subsurface O interstitial at the Al-terminated NiAl(100) surface (1.5 oxygen atoms per nm², in the most stable of the sites lying up to 2.15 Å under the surface) was studied in r2SCAN+rVV10 on rescaled rev-vdW-DF2 geometries (remark: the same calculation in rev-vdW-DF2 missed its lab check on pure metals; the clean slab may be magnetic), where its reaction energy for H2O(g) → O(absorbed) + H2(g) (negative if exothermic) equals 1.01 eV.
Within rev-vdW-DF2, subsurface interstitial H under the Cu(111) surface (2.0 H atoms/nm², most stable site 2.15 to 4.3 Å deep) is found to have a dissociative absorption energy of gaseous H2 per H atom (negative for exothermic uptake) of 0.50 eV.
Within rev-vdW-DF2, a subsurface B interstitial in NiSi(010) (Ni/Si termination) (in the b < a < c setting, B surface density 1.7 atoms/nm², most stable site in the first 2.15 Å below the surface) (remark: this method missed its lab check on pure metals; a host atom moved far off its site; metastable, as a structure with a displaced host atom lies over 1 eV lower) is found to have an E_abs(B) vs. BH3(g) − 3/2 H2(g) (exothermic if < 0) of 0.36 eV and a relative energy (on-surface boron taken as zero) of 0.82 eV.
Within BEEF-vdW on rescaled rev-vdW-DF2 geometries, subsurface interstitial F under the Al-terminated θ-CuAl2(001) surface (1.4 F atoms/nm², most stable site 2.15 to 5 Å deep) (remark: the same calculation in rev-vdW-DF2 missed its lab check on pure metals) is found to have a F absorption energy relative to gas-phase HF − ½ H2 (negative = exothermic) of -0.33 eV.
Within BEEF-vdW on rescaled rev-vdW-DF2 geometries, subsurface H_i in Ru(0001) (H: 1.7 at./nm², strongest-binding site 2.15–4.3 Å deep) is found to have a dissociative absorption energy of gaseous H2 per H atom (negative for exothermic uptake) of 0.53 eV.
a subsurface B interstitial in CoSi2(110) (Co/Si termination) (B: 1.2 at./nm², strongest-binding site 2.15–4.3 Å deep) was studied in r2SCAN+rVV10 on rescaled rev-vdW-DF2 geometries (remark: the same calculation in rev-vdW-DF2 missed its lab check on pure metals), where its E_abs(B) vs. BH3(g) − 3/2 H2(g) (exothermic if < 0) equals 0.72 eV and its relative energy (on-surface boron taken as zero) equals 1.02 eV.